hydroxylated w-ZnO(0001) with a bridging OH coverage of 5.6 nm⁻², surface Zn atom (bonded to 4 O, and to O of the adsorbate; 1.1 Å below the adsorbate-free surface's top heavy atom) beside reacted acetic acid (split into C2H3O2 (on Zn) and H (on O)), coverage 0.92 per nm² / PBEsol ΔSCF on r2SCAN+rVV10 geometries (remark: the slab has an unscreened polarization field; the slab's own field lowers the top's lines by roughly 0.2 eV against the substrate's; other products may be lower) / zinc 2p3/2 core-electron binding energy shift (ΔCEBE) from the same level in the substrate: 0.17 eV
bare a-InGaZnO4 surface, surface Zn atom (bonded to 3 O, and to C of the adsorbate; 1.6 Å below the adsorbate-free surface's top heavy atom) beside intact adsorbed GaMe3, coverage 0.86 per nm² / HSE06 ΔSCF on r2SCAN+rVV10 geometries (remark: its lab check passed, but had no case like this; one small patch, and a learned potential made the glass; at best metastable, as a reacted form is lower) / zinc 2p3/2 core-electron binding energy shift (ΔCEBE) from the same level in the substrate: 0.32 eV